Q: What does rSCAN give for Ti2AlRuO6 (space group R3) (remark: doubtful: the average over energy may be far from the value at the Fermi level itself, and can even change the other way)?
A: The density of states within about 0.2 eV of the Fermi level is 0.438 states/eV per atom.

Q: What does GGA-PBE give for a sheet of HfSnS2Te2?
A: The density of states within about 0.2 eV of the Fermi level is 0.249 states/eV per atom.

Task: estimate the GGA-PBEsol result for an atomically thin sheet of NbWTe3S.
Answer: density of states within about 0.2 eV of the Fermi level 0.877 states/eV per atom

Q: What does r2SCAN+D3(BJ) give for CdGa2SiO6 (space group P-6m2)?
A: The density of states within about 0.2 eV of the Fermi level is 0.055 states/eV per atom.

Task: estimate the GGA-PBE result for NaMgNdHg (space group F-43m) (remark: not the ground state).
Answer: density of states within about 0.2 eV of the Fermi level 2.134 states/eV per atom, mean Fermi velocity 1.406 10⁵ m/s, spin polarisation near the Fermi level 53.96 % and largest spin moment on one atom 3.518 μB

Q: What does GGA-PBE give for Si2GeC (space group P-4m2)?
A: The density of states within about 0.2 eV of the Fermi level is 0.197 states/eV per atom and the mean Fermi velocity is 4.924 10⁵ m/s.

Task: estimate the RPBE result for Ni4GeSi3 (space group R3).
Answer: density of states within about 0.2 eV of the Fermi level 0.381 states/eV per atom

Q: What does GGA-PBEsol give for CoRhAl2 (space group P4/mmm)?
A: The density of states within about 0.2 eV of the Fermi level is 0.359 states/eV per atom, the mean Fermi velocity is 3.559 10⁵ m/s, the spin polarisation near the Fermi level is 23.28 % and the largest spin moment on one atom is 0.280 μB.

Q: What does r2SCAN meta-GGA give for Sr2TiNbO6 (space group P4/mmm) (+1.6% uniaxial strain along [001])?
A: The density of states within about 0.2 eV of the Fermi level is 0.196 states/eV per atom.

Q: What does SCAN give for SrBaRu2O6 (space group P4/mmm)?
A: The density of states within about 0.2 eV of the Fermi level is 0.995 states/eV per atom and the largest spin moment on one atom is 0.001 μB.

Task: estimate the GGA-PBEsol result for TaIrCo2 (space group P4/mmm).
Answer: density of states within about 0.2 eV of the Fermi level 0.815 states/eV per atom, mean Fermi velocity 3.108 10⁵ m/s, shear modulus (Hill average) 165.2 GPa, Young's modulus (Hill average) 418.5 GPa, elastic constant C11 463.6 GPa and elastic constant C12 255.8 GPa

Q: What does GGA-PBE give for Sc2InC (space group P63/mmc)?
A: The density of states within about 0.2 eV of the Fermi level is 0.495 states/eV per atom.

Task: estimate the GGA-PBEsol result for Cs2TlNiF6 (space group Fm-3m) (at 15 GPa).
Answer: density of states within about 0.2 eV of the Fermi level 0.125 states/eV per atom, spin polarisation near the Fermi level 88.12 % and largest spin moment on one atom 1.107 μB

Task: estimate the DFT-LDA result for Mo4S3 (space group R-3m) (on the lattice of Mo4Se3).
Answer: density of states within about 0.2 eV of the Fermi level 0.534 states/eV per atom

Q: What does WC give for cubic TiH2 (-1.2% uniaxial strain along [111])?
A: The density of states within about 0.2 eV of the Fermi level is 0.557 states/eV per atom and the mean Fermi velocity is 1.954 10⁵ m/s.

Task: estimate the revTPSS result for Pb3GeSn2 (space group Imm2) (+1.5% shear strain between [100] and [010]).
Answer: density of states within about 0.2 eV of the Fermi level 0.248 states/eV per atom

Q: What does GGA-PBE give for Hf3ZrCN3 (space group Pmm2) (-3% biaxial strain in the (001) plane)?
A: The density of states within about 0.2 eV of the Fermi level is 0.264 states/eV per atom, the energy relative to the unstrained cell is 38.44 meV/atom and the mean in-plane stress, positive in tension is -17.96 GPa.

Task: estimate the optB88-vdW result for HfSnP2I2 (space group Pm) (-1% biaxial strain in the (100) plane).
Answer: density of states within about 0.2 eV of the Fermi level 0.370 states/eV per atom, energy relative to the unstrained cell 1.409 meV/atom and mean in-plane stress, positive in tension -0.654 GPa

Q: What does GGA-PBE give for RuNbO4 (space group Cmmm) (+2.4% biaxial strain in the (100) plane, other dimensions held)?
A: The density of states within about 0.2 eV of the Fermi level is 0.633 states/eV per atom, the spin polarisation near the Fermi level is -54.54 %, the largest spin moment on one atom is 0.680 μB, the energy relative to the unstrained cell is 20.55 meV/atom and the mean in-plane stress, positive in tension is 11.32 GPa.

Task: estimate the AM05 result for Au3In2Sn (space group C2/m).
Answer: density of states within about 0.2 eV of the Fermi level 0.302 states/eV per atom

Q: What does PBE+D3(BJ) give for NbMoS2Se2 (space group P3m1) (-1.2% biaxial strain in the (0001) plane)?
A: The density of states within about 0.2 eV of the Fermi level is 0.459 states/eV per atom, the energy relative to the unstrained cell is 4.314 meV/atom and the mean in-plane stress, positive in tension is -2.826 GPa.

Task: estimate the LAK result for FeCo4 (space group I4/mmm).
Answer: density of states within about 0.2 eV of the Fermi level 0.607 states/eV per atom, spin polarisation near the Fermi level -62.38 % and largest spin moment on one atom 2.830 μB

Task: estimate the r2SCAN+rVV10 result for PdPtSi (space group P-62m) (on the lattice of PdNiSi).
Answer: density of states within about 0.2 eV of the Fermi level 0.147 states/eV per atom

Q: What does GGA-PBE give for CoAu3 (space group Pm-3m) (remark: not the ground state)?
A: The density of states within about 0.2 eV of the Fermi level is 1.084 states/eV per atom, the mean Fermi velocity is 2.685 10⁵ m/s, the spin polarisation near the Fermi level is -70.99 % and the largest spin moment on one atom is 1.783 μB.